DD-PBE0 on r²SCAN geometries gives an extra La atom in amorphous In2O3 (charge +3, Fermi level at mid-gap, mean over cells' lowest sites) (remark: not checked against measurements; a learned potential made the glass) a solution energy (against a free La atom) of -12.94 eV.
DFT (r2SCAN) gives a Sb_Y center in cubic Y₂O₃ (6-fold O-coordinated Y site, mean distance 2.28 Å, total magnetic moment 1 μB for q = +1 and 0 μB for q = 0) (remark: one charge is never the lowest (negative U); such values missed their lab check) an emission width at 0 K (electron capture at charge +1) of 0.54 eV.
r²SCAN+rVV10 gives the ligand transfer F* + AlCl(CH3)2 → CH3* + AlFCl(CH3), which hands CH3 to a top In atom (originally bonded to 3 O and 3 F; already with 2 CH3 in place of as many F; already 2.7 Å from its original site) on fluorinated (111)-oriented slab of bixbyite In₂O₃ with 3.4 × 10¹⁴ fluorine atoms per cm² (surface unit cell of 1.78 nm²) (remark: this method missed its lab check on barriers; other bonds change too; the barrier may be largely the molecule's release from another site; the reagent may bind far more strongly at the surface's O) an overall barrier (largest rise from any state to a later one, desorption included) of 2.47 eV.
HISS predicts that Zn on Hf's site in HfSiO4 (I41/amd) (net spin 1 μB at charge +1 and 0 μB at charge 0) (remark: the same atoms are lower as another defect; from an extrapolated curve; such values missed their lab check) has a relaxation energy (charge +1, from the geometry of charge 0) of 1.51 eV and a Huang Rhys factor (charge +1, from the geometry of charge 0) of 45.
PBEsol + non-self-consistent spin-orbit coupling on rescaled r²SCAN geometries predicts that a freestanding NW (wire axis ∥ [100], D = 0.63 nm) of Al₃Ru₂ (I4/mmm) (longitudinal transport at 300 K, one 7-atom Al₄Ru₃ unit per period) (remark: not checked against measurements; its moments gain little, and may vanish with more k-points; run without spin, though it may be magnetic) has a ballistic conductance of 3.66 G₀, a ballistic conductance per cross-sectional area of 0.924 ×10¹⁵ S/m², a ratio to the bulk's ballistic conductance per area of 1.88 and a ratio to the bulk's conductivity (at the same constant relaxation time) of 0.917.
PBEsol on r²SCAN geometries gives Ir migration by the vacancy mechanism in MoC (P-6m2) (on C's site, paired with a vacancy of C, rich limits set by the pure elements or spontaneous vacancies, ignoring other compounds) (remark: the same calculation in r2SCAN missed its lab check; may not be converged with the cell's size; an upper bound; diffusion in real samples may be far faster) an activation energy of diffusion with equilibrium vacancies (Mo-rich) of 3.59 eV and an activation energy of diffusion with equilibrium vacancies (C-rich) of 4.04 eV.
r²SCAN+rVV10 gives perovskite SrZrO3 with 1 Nb for Zr and 1 N for O in 8 formula units (lowest arrangement found, stress-free, space group P1) (remark: not checked against measurements) a mean bond length of Sr of 2.682 Å, a shortest bond of Sr of 2.482 Å, an effective coordination number of Sr of 8, a largest displacement of Sr from its ideal site of 0.21 Å, a mean bond length of Zr of 2.096 Å and a shortest bond of Zr of 2.055 Å.
optB88-vdW//rev-vdW-DF2 predicts that the reaction H2* + Cl* → HCl* + H* on Ru/Si-terminated CsCl-type RuSi(110) precovered with 8.2 Cl per nm² (0.97 nm² surface supercell) (remark: not checked against measurements; the layer rearranges into a higher form than its reference, and a lower one may exist; the surface itself rearranges; the layer rearranges into a lower form than its reference; the layer has a lower arrangement that the search missed; the search may have missed a lower arrangement of the layer) has a reaction energy (each species adsorbed separately) of 0.18 eV.
DFT (r2SCAN) gives GeTe (R3m) (polar rhombohedral structure, in biaxial tension in (10-10), equal strains in the plane, free along its normal) (remark: past the first instability in r2SCAN) a distance between the Ge-Te neighbours that the load stretches most (at 18% biaxial strain) of 3.956 Å, a distance between the Ge-Te neighbours that the load stretches most (at 20% biaxial strain) of 4.034 Å and a distance between the Ge-Te neighbours that the load stretches most (at 22% biaxial strain) of 4.123 Å.
HSE06 (relaxed in HSE06) gives H interstitial in 3:1:2 (In:W:Zn) amorphous In-W-Zn oxide (model 3 (155 atoms/cell), Fermi level at EC, reservoir ½H₂) (remark: a learned potential made the glass; not checked against measurements; includes a lasting rearrangement of the glass) a formation energy at the most stable site (charge -1, as a hydroxyl beside two trapped electrons) of -0.59 eV.
r²SCAN+rVV10 gives the ligand transfer O* + BBr3 → O-BBr2* + Br*, which hands Br to a top Hf atom (originally bonded to 6 O) on clean (1̄11) facet of m-HfO₂ (surface unit cell of 1.31 nm²) a Br-Hf distance at the transition state (a bond that the reaction forms) of 2.67 Å, a B-O distance at the transition state (a bond that the reaction forms) of 1.33 Å, a B-Br distance at the transition state (a bond that the reaction breaks) of 3.04 Å and a lower bound on the transition state's imaginary frequency of 29 cm-1.
hybrid DFT (HSE06) predicts that the S_O–Sn_Si complex in quartz (SiO₂) (P3₂21) (charge +3, spin 1/2, about C1 symmetry, nucleus: Si with 4 O at 1.57 to 1.75 Å, 2.95 Å from the atom with the most spin) (remark: the isotropic part lacks core polarization) has an isotropic ²⁹Si hyperfine coupling a of 2.16 MHz and an axial ²⁹Si hyperfine coupling b (A∥ = a + 2b) of -0.38 MHz.